formula; symmetry; theory; bulk modulus B_0 [GPa]
calcium indium bismuth antimonide (CaIn4BiSb); Cm, #8; DFT-PBEsol; 42
Ta4SiC2As; P-6m2, #187; PET-OMat-S (machine-learned potential); 209
Mg-Co-Zn-Cu compound Mg2CoZn2Cu; C2/m, #12; DFT-HSE06; 92
Ta3Cu2Al3; P3m1; DFT-PBEsol; 135
calcium iridium cobalt silicide (CaIrCoSi2); I-4m2, #119; DFT-PBEsol; 139
Sn3Pb3S2Se4; C2; PET-OMAD-S (machine-learned potential); 51
Sc-Pd-Cu compound Sc3Pd2Cu; P4/mmm, #123; DFT-HSE06; 106
Ni-Cu-Al compound NiCuAl2; R3m, #160; PET-OMat-S (machine-learned potential); 122
Ca4Te3O; Pm-3m, #221; PET-MAD-S 1.6 (machine-learned potential); 44
V-Mo-Zn-Sn compound V6Mo3ZnSn2; Immm, #71; DFT-PBEsol; 187
Ti-Rh-Al compound Ti2RhAl8; P4/mmm, #123; SevenNet-0 (machine-learned potential); 106
tantalum nickel arsenide (TaNiAs); P6_3/mmc, #194; DFT-r2SCAN; 207